Calculated properties

| Crystal | Symmetry | Theory | Spectral width of the hyperbolic regime [eV] | Average interband ε₂ between 800 and 2500 nm |
|---|---|---|---|---|
| NiAl14 | P42/mnm | r2SCAN | 0.00 | 137 |